Computed values

Crystal	Symmetry	Case	Theory	Result	lab value
boron carbide	Cm, #8	carbon-site manganese	r²SCAN, against HSE06's band edges	donor level below the CBM 2.24 eV; acceptor level above the VBM 2.84 eV; distance of the deepest charge transition level from the closer band edge 1.56 eV	-
Mn3Co4Ga	I4/mmm, #139	-	DFT (r2SCAN)	maximum on-site magnetic moment 3.16 Bohr magnetons; spontaneous magnetization 1.79 T	-
monoclinic NbTe2	C2/m	(20-1) surface	r²SCAN+rVV10	WF 5.04 eV	-
La2BiTe	R-3m, #166	-	r²SCAN+rVV10	calculated band gap Eg 0.00 eV	-
Ba3Sb2O6	P-1, #2	(001) surface plane	DFT (r2SCAN)	ΔE_O* (functional used in this run) 1.68 eV	-
La2Zn7Al	P-4m2	(112) surface	RPBE	RPBE ΔE_ads(*N) -0.71 eV	-
Sc3ReSi3	Pnma	-	DFT (r2SCAN)	enthalpy of formation -0.79 eV/atom	-
BaSrCuSi	R3m, #160	elements: metals	DFT-PBEsol	formation energy of the most stable exchange antisite pair 0.05 eV	-
BaCaPb	Pnma	-	DFT (r2SCAN)	modulus of rigidity (G) 19 GPa; E-modulus 46 GPa	-
Zr4Ga3Ge	Imm2, #44	(001) surface plane, slab: large	DFT (r2SCAN)	H adsorption energy (r2SCAN) -0.54 eV; N adsorption energy (r2SCAN) -1.55 eV; difference in adsorption energies (H minus N) at the r²SCAN level 1.01 eV	-
Ag2MgSnS4	P-42m, #111	-	DFT (r2SCAN)	magnetic moment per atom 0.00 μB/atom	-
brookite TiO2	Pbca	-	DD-r²SCANH	calculated band gap Eg 4.08 eV	band gap 3.2 eV (brookite)
Au2SnSe3	Cc	(010) surface	r²SCAN+rVV10	surface formation energy 0.47 J/m2	-
trigonal yttrium oxysulfide	-	-	DFT (r2SCAN)	enthalpy of formation -3.52 eV/atom	-
AgCdInS3	Cc, #9	-	r²SCAN+rVV10	calculated band gap Eg 1.01 eV	-
ordered Hg0.5Zn0.5Te	P-4m2, #115	-	r²SCAN+rVV10	mean linear thermal expansion coefficient at room temperature within the full quasi-harmonic approximation (r2SCAN) 7.5 ppm/°C; degree of cancellation of the positive thermal expansivity contribution by negative-γ phonon modes at room temperature (r2SCAN meta-GGA) 28 %	-